HSE06 predicts that PdSrBa2 (Immm, orthorhombic) has an electronic DOS in a window of about ±0.4 eV centered on the Fermi energy of 0.642 states/eV per atom. r2SCAN gives Na6OTe2 (10-10) (P-3m1, trigonal) (11.8 Å thin film) a surface energy of 0.41 J m⁻². HSE12s predicts that AlAg2BO4 (100) (I-4, tetragonal) (4.8 Å thin film) has an ionisation energy of 6.05 eV. GAM predicts that NiPt4Co4 (I4/mmm, tetragonal) has a ΔHf of -0.06 eV/atom. HSE06 gives NaCl-type indium monoarsenide (110) (16.0 Å thin film) a theoretical energy gap of 0.00 eV. In the lab, bulk InAs (cubic, F-43m) shows a band gap of 0.36 eV (300 K). MACE-MPA-0+D3(BJ) (machine-learned potential) predicts that a 2D sheet of Ga2InTeSe2 (Cm, monoclinic) (number of layers: 1) has a cleaving energy of 0.32 J m⁻². Hartree-Fock gives neutral interstitial H in H3CuZnO3Cl (P21/m, monoclinic) (supercell size: 36 atoms) a M_tot per cell of 3 μB and a largest atomic spin magnetic moment of 0.936 μB. r2SCAN predicts that ordered Cd0.2Hg0.4Zn0.4Se (R3m, rhombohedral) (remark: doubtful: the gap is so narrow that the bands may be inverted) has an electron band mass of 0.04 mₑ. r2SCAN predicts that Sb substituting for S in Ga2S2Te (I41md, tetragonal) (on 1 of 12 sublattice sites) (remark: doubtful) has a M_tot per cell of 0.333 μB and a largest atomic spin magnetic moment of 0.068 μB. r2SCAN gives a neutral vacancy on the Au sublattice in AuRh3La2 (R-3m, rhombohedral) (pure-element reservoirs, 24-atom supercell) a formation energy E_f of 2.35 eV. vdW-DF2 gives Mg substituting for In (site 3 of 3) in In5Ag (P4/mmm, tetragonal) (on 1 of 20 sublattice sites) (remark: doubtful: it includes the strain energy of another functional's geometry) a substitution energy of -0.34 eV. HSE06 predicts that RhMnAs (11-20) (P63mc, hexagonal) (8.1 Å thin film) has a theoretical energy gap of 0.00 eV.